First-principles data

Calculations on an O atom (bonded to 2 In and 2 Zn; 2.71 Å from the defect) at an O vacancy holding two H (charge 0; as two H on metals; the missing O was bonded to 3 In and 1 Ga; nearest metals Ga at 1.9 Å, In at 2.3 Å, In at 2.3 Å, In at 2.4 Å and In at 3.5 Å) in amorphous indium gallium zinc oxide with an atomic ratio of In:Ga:Zn = 5:1:3 with r2SCAN (remark: not checked against measurements; a learned potential made the glass; with the core hole its sign may differ) yield an initial-state O 1s binding energy relative to the average for oxygen in the defect-free film of 0.11 eV and a defect-induced initial-state shift in the O 1s binding energy of the same atom of 0.10 eV.
Calculations on an O atom (bonded to 3 Ga; 3.10 Å from the defect) at an O vacancy (charge +2; the missing O was bonded to 1 In and 2 Ga; nearest metals Ga at 2.1 Å, In at 2.3 Å, Ga at 2.8 Å, In at 3.4 Å and Ga at 3.4 Å) in amorphous ternary oxide containing indium and gallium in a mole ratio of 3 to 1 with r2SCAN (remark: not checked against measurements; a learned potential made the glass; includes a lasting rearrangement of the glass; without the cell's charged background, about 0.2 eV higher per unit of positive charge; with the core hole its sign may differ) yield an initial-state O 1s binding energy relative to the average for oxygen in the defect-free film of 0.34 eV and a defect-induced initial-state shift in the O 1s binding energy of the same atom of 0.31 eV.
Calculations on an O atom (bonded to 1 In and 2 Ga; 2.64 Å from the defect) at an O vacancy holding two H (charge 0; as two H on metals; the missing O was bonded to 3 In and 1 Ga; nearest metals Ga at 1.9 Å, In at 2.2 Å, In at 2.3 Å, In at 2.5 Å and In at 3.4 Å) in amorphous ternary oxide containing indium and gallium in a mole ratio of 2 to 1 with r2SCAN (remark: not checked against measurements; a learned potential made the glass; with the core hole its sign may differ) yield an initial-state O 1s binding energy relative to the average for oxygen in the defect-free film of 0.61 eV and a defect-induced initial-state shift in the O 1s binding energy of the same atom of 0.06 eV.
With r2SCAN, we obtain for an O atom (bonded to 3 Ga; to 4 Ga without the defect; 3.61 Å from the defect) at interstitial H (charge +1; as a hydroxyl; nearest metals Ga at 2.4 Å, Ga at 2.6 Å, Ga at 2.6 Å, Ga at 3.1 Å and Ga at 3.4 Å) in a-Ga$_2$O$_3$ (remark: not checked against measurements; a learned potential made the glass; includes a lasting rearrangement of the glass; without the cell's charged background, about 0.2 eV higher per unit of positive charge; with the core hole its sign may differ) an initial-state O 1s binding energy relative to the average for oxygen in the defect-free film of 0.19 eV and a defect-induced initial-state shift in the O 1s binding energy of the same atom of -0.42 eV.